Pd2ZnAl (P4/mmm) / LAK / density of electronic states g(E) within roughly 0.2 eV on either side of the Fermi level: 0.355 states/eV per atom / mean carrier speed at the Fermi energy: 8.413 10⁵ m/s